At the ωB97M-V//r2SCAN+rVV10 level, the reaction N-H* + Mo(MeCp)(CO)2(NO) → N-Mo(CO)2(NO)* + MeCpH (Mo(MeCp)(CO)2(NO) = dicarbonyl(methylcyclopentadienyl)(nitrosyl)molybdenum) on AlN(0001) with 75% of the surface Al atoms bearing NH₂ and 25% bearing NH₃ (1.00 nm² cell) (remark: not checked against measurements; the polar slab has an unscreened field) shows a ΔE_rxn (separated reactants → separated products) of 0.25 eV and a ΔE, separated reactants → separated products, annealed surface of -0.04 eV.
According to transition-state theory on optB88-vdW//r2SCAN+rVV10, (cyclopentadienyl)tris(dimethylamido)hafnium adsorbed on a full inhibitor layer of butyl(dimethylamino)dimethylsilane (bound by SiMe2(nBu)(NMe2) → SiC8H20N* + ½ H2; 1.3 per nm²) on Cu (111), bare (1.48 nm² cell) (remark: not checked against measurements; with estimated vibrations) has an Arrhenius activation energy for molecular desorption (250 °C) of 1.04 eV, a log10 of the first-order rate constant for molecular desorption in s⁻¹ at 150 °C of 6.8, a log10 of the first-order rate constant for molecular desorption in s⁻¹ at 250 °C of 9.1 and a log10 of the first-order rate constant for molecular desorption in s⁻¹ at 350 °C of 10.7.